DFT results

Crystal, Space group, Case, Method, Result
ScAg2Si2, I4/mmm, -, DFT (PBEsol), density of states within about 0.2 eV of the Fermi level 0.274 states/eV per atom; shear modulus (Hill average) 41.76 GPa; Young's modulus (Hill average) 111.9 GPa; elastic constant C11 146.7 GPa; elastic constant C12 96.56 GPa; elastic constant C13 93.94 GPa
Pb3ZnSTe3, R3m, on the lattice of Hg3ZnSTe3, hybrid DFT (HSE06), density of states within about 0.2 eV of the Fermi level 0.069 states/eV per atom
Pd5Pb, R32, -, DFT (PBEsol), density of states within about 0.2 eV of the Fermi level 0.710 states/eV per atom
TaCo2As2, P-3m1, -, MS0, density of states within about 0.2 eV of the Fermi level 0.508 states/eV per atom
TiCoAl, I4mm, -, DFT (LDA), density of states within about 0.2 eV of the Fermi level 0.885 states/eV per atom; mean Fermi velocity 2.391 10⁵ m/s; shear modulus (Hill average) 77.87 GPa; Young's modulus (Hill average) 201.9 GPa; elastic constant C11 273.0 GPa; elastic constant C12 98.07 GPa
Sn2GeSi2, R-3m, +1.6% biaxial strain in the (0001) plane, r²SCAN+SOC, "density of states within about 0.2 eV of the Fermi level 0.074 states/eV per atom; energy relative to the unstrained cell 5.167 meV/atom; mean in-plane stress, positive in tension 2.008 GPa"
Ru7Rh, Fm-3m, -, DFT (r2SCAN), density of states within about 0.2 eV of the Fermi level 0.978 states/eV per atom
Zr2ReRh, P4/mmm, on the lattice of Zr2FeRh, AM05, density of states within about 0.2 eV of the Fermi level 0.274 states/eV per atom
Ti2GeSi2, Immm, -, DFT (PBEsol), "density of states within about 0.2 eV of the Fermi level 0.309 states/eV per atom; shear modulus (Hill average) 90.98 GPa; Young's modulus (Hill average) 222.7 GPa; Drude plasma energy (mean over directions) 2.510 eV; resistivity times mean free path, ρλ (mean over directions) 31.28 10⁻¹⁶ Ω m²; Poisson's ratio (Hill average) 0.224"
CoSn2 (cobalt distannide), I4/mcm, -, AM05, density of states within about 0.2 eV of the Fermi level 0.509 states/eV per atom
TiMo2B4, Immm, -, HSEsol, density of states within about 0.2 eV of the Fermi level 0.274 states/eV per atom
Al5N3P2, R-3m, -, DFT (LDA), density of states within about 0.2 eV of the Fermi level 0.178 states/eV per atom
γ-TiCu, P4/nmm, "+2.4% biaxial strain in the (100) plane, other dimensions held", hybrid DFT (HSE06), "density of states within about 0.2 eV of the Fermi level 0.469 states/eV per atom; mean Fermi velocity 4.583 10⁵ m/s; energy relative to the unstrained cell 14.91 meV/atom; mean in-plane stress, positive in tension 6.578 GPa"
RuCu5, R32, -, DFT (PBEsol), density of states within about 0.2 eV of the Fermi level 0.825 states/eV per atom; shear modulus (Hill average) 58.23 GPa; Young's modulus (Hill average) 158.5 GPa; elastic constant C11 284.4 GPa; elastic constant C12 170.5 GPa; elastic constant C13 120.2 GPa
CaAg2Ge2, I4/mmm, -, DFT (PBEsol), "density of states within about 0.2 eV of the Fermi level 0.291 states/eV per atom; Drude plasma energy (mean over directions) 5.487 eV; Drude plasma energy (in the basal plane) 4.998 eV; Drude plasma energy (along c) 6.353 eV; resistivity times mean free path, ρλ (mean over directions) 15.02 10⁻¹⁶ Ω m²; resistivity times mean free path, ρλ (in the basal plane) 17.82 10⁻¹⁶ Ω m²"
Mn3Mo, Immm, -0.8% biaxial strain in the (001) plane, TM, density of states within about 0.2 eV of the Fermi level 1.072 states/eV per atom; mean Fermi velocity 2.797 10⁵ m/s; spin polarisation near the Fermi level 43.38 %; largest spin moment on one atom 1.758 μB
ScInBiO2, I4mm, -1.2% biaxial strain in the (001) plane, rMS-RPBEl, "density of states within about 0.2 eV of the Fermi level 0.212 states/eV per atom; energy relative to the unstrained cell 3.488 meV/atom; mean in-plane stress, positive in tension -2.244 GPa"
Heusler ScCu2Al, -, -, DFT (r2SCAN), "density of states within about 0.2 eV of the Fermi level 0.371 states/eV per atom; mean Fermi velocity 5.939 10⁵ m/s; Drude plasma energy (mean over directions) 5.161 eV; resistivity times mean free path, ρλ (mean over directions) 12.39 10⁻¹⁶ Ω m²"
Mg2ZnGa5, Cmmm, -, hybrid DFT (HSE06), density of states within about 0.2 eV of the Fermi level 0.330 states/eV per atom
TiNbVW, F-43m, +1.5% biaxial strain in the (001) plane, DFT (PBEsol), "density of states within about 0.2 eV of the Fermi level 1.649 states/eV per atom; mean Fermi velocity 3.829 10⁵ m/s; energy relative to the unstrained cell 5.272 meV/atom; mean in-plane stress, positive in tension 3.669 GPa"
RuPdGaAl, F-43m, -, r²SCAN+D3(BJ)-ATM, density of states within about 0.2 eV of the Fermi level 0.357 states/eV per atom; mean Fermi velocity 4.937 10⁵ m/s
InAl3N2As2, P3m1, "+1% biaxial strain in the (11-20) plane, other dimensions held", AM05, density of states within about 0.2 eV of the Fermi level 0.088 states/eV per atom
VGeSb, I4mm, -, HSEsol, density of states within about 0.2 eV of the Fermi level 0.182 states/eV per atom; mean Fermi velocity 3.413 10⁵ m/s
Y2In3Al3, Pmmm, -, MS-PBEl, density of states within about 0.2 eV of the Fermi level 0.433 states/eV per atom